HSE06@PBE predicts that Na6O2ClI (P4/mmm) has a theoretical E_gap of 3.47 eV.